Calculated properties

Sc₂Ta₂Al₃ in P6/mmm, biaxially strained by +1% in the (0001) plane by GGA-PBEsol -> volume 18.1 Å³ per atom
Y₂AgGa in P4/mmm, pressurized to 1.5 GPa by GGA-PBE -> volume 23.1 Å³ per atom